Calculated properties

PBEsol run on Ba2SrAl2O6 (space group C2/m) finished: heat of formation = -2.7 eV per atom
r²SCAN run on Lu2SSe2 (space group Immm) finished: heat of formation = -2.2 eV per atom
PBEsol run on NaLi3Be2Te2S2 (space group Cm) finished: heat of formation = -0.9 eV per atom
PBEsol run on HgMg2S2Te (space group P3m1) finished: heat of formation = -0.9 eV per atom
SG4 run on Sn3SeS5 (space group P3m1) (remark: doubtful: it includes the strain energy of another functional's geometry) finished: heat of formation = -0.4 eV per atom
OFR2 run on Ta3GeC (space group Cmcm) (remark: doubtful: it includes the strain energy of another functional's geometry) finished: heat of formation = -0.6 eV per atom
PET-MAD-S 1.6 (machine-learned potential) run on In2Ga3Sb5 (space group R3m) finished: heat of formation = -0.2 eV per atom
r²SCAN run on sodium lithium molybdenum fluoride NaLi2MoF6 (space group R-3) finished: heat of formation = -2.9 eV per atom
PBEsol run on MgNb2Rh3 (space group P4/mmm) finished: heat of formation = -0.4 eV per atom
r²SCAN+D3(BJ) run on Al2Se2S (space group Cm) finished: heat of formation = -1.1 eV per atom
LDA run on MgCd2HgSSe3 (space group Pm) finished: heat of formation = -0.7 eV per atom
r²SCAN+rVV10 run on niobium zinc iodide NbZnI4 (space group C2/m) finished: heat of formation = -0.7 eV per atom
MACE-MPA-0 (machine-learned potential) run on CaLaPdAg (space group F-43m) finished: heat of formation = -0.5 eV per atom
rMS-RPBEl run on L21 ZrCu2In finished: heat of formation = -0.3 eV per atom
PET-MAD-S 1.6 (machine-learned potential) run on RhCuAl4 (space group R-3m) finished: heat of formation = -0.5 eV per atom
SOGGA run on hafnium tantalum nitride Hf3TaN (space group Pm-3m) finished: heat of formation = -0.8 eV per atom
MS2 run on Na2YSbSe4 (space group P2/m) (remark: doubtful: it includes the strain energy of another functional's geometry) finished: heat of formation = -1.3 eV per atom
PET-OMAD-S (machine-learned potential) run on In4P2AsSb (space group I-4) finished: heat of formation = -0.2 eV per atom
MACE-MPA-0+D3(BJ) (machine-learned potential) run on SrH2PbO2Cl2 (space group Cm) finished: heat of formation = -1.9 eV per atom
r²SCAN run on intermetallic LaAuZn3 (space group I4mm) finished: heat of formation = -0.5 eV per atom
PET-OMAD-S (machine-learned potential) run on AgInTe2 (space group P-4m2) finished: heat of formation = -0.2 eV per atom; vs experimental value: AgInTe2 (I-42d): formation enthalpy = -123 kJ/mol
vdW-DF2 run on zirconium niobium vanadium nitride ZrNb4VN6 (space group R3) finished: heat of formation = -1.1 eV per atom
r²SCAN run on intermetallic YZr2Rh3 (space group P4/mmm) finished: heat of formation = -0.9 eV per atom
r²SCAN+SOC run on LaYCu2 (space group Fm-3m) finished: heat of formation = -0.2 eV per atom
PBEsol run on intermetallic Y3Ru2Cu (space group P4/mmm) finished: heat of formation = -0.3 eV per atom
PBEsol run on titanium zirconium vanadium germanide Ti4Zr3VGe4 (space group I-42m) finished: heat of formation = -0.5 eV per atom
MACE-MPA-0 (machine-learned potential) run on scandium indium oxide ScInO2 (space group P6_3/mmc) finished: heat of formation = -2.5 eV per atom
LDA run on calcium zinc oxide CaZnO2 (space group P-4m2) finished: heat of formation = -2.3 eV per atom
TM run on lithium zinc gallium oxide LiZn2GaO4 (space group I-42m) (remark: doubtful: it includes the strain energy of another functional's geometry) finished: heat of formation = -1.7 eV per atom
PET-OMAD-S (machine-learned potential) run on Mg3SnS4 (space group P4/mmm) finished: heat of formation = -1.2 eV per atom
PBEsol run on BeCdSi2As4 (space group I-4) finished: heat of formation = -0.1 eV per atom
MS0 run on intermetallic TiPtAl (space group P6_3/mmc) finished: heat of formation = -1.0 eV per atom